Calculated properties

Crystal & Space group & Case & Method & Remark & Calculated smallest direct gap [eV] & experimental value \\
\hline
K₂LaYO₄ & P2/m & applied [010]–[001] shear of +1.12% & DFT-PBEsol & - & 3.514 & - \\
AgRhGeS₄ & Imma & - & DFT-HSE06 & - & 1.561 & - \\
MgZn₂AsClI₂ & Pm & - & DD-r2SCANH+SOC & - & 3.363 & - \\
GaBiSbInO₆ & R3 & at p = 2 GPa & DD-r2SCANH & - & 4.961 & - \\
CdBeZn₂S₄ & P3m1 & - & HISS+SOC & - & 3.425 & - \\
RbScO₂ & P6₃/mmc & at p = 6 GPa & TPSSh & - & 5.040 & - \\
CaPbO₂S & P4mm & - & DFT-HSE06 & doubtful & 0.457 & - \\
CaHgCl₂ & R3̄m & - & DFT-HSE06 & - & 3.944 & - \\
Cs₂KI₃ & P3̄m1 & - & rSCAN & - & 4.319 & - \\
herzenbergite (SnS) & - & under biaxial strain of +2.4% in the (010) plane & ωB97X & - & 6.095 & unstrained SnS (orthorhombic, Pnma): smallest direct gap 1.3 eV (approximate) \\
SbF₃ & Ama2 & - & HSE06+D3 & - & 6.101 & - \\
CaBeF₄ & I4₁/a & - & AM05 & - & 8.208 & - \\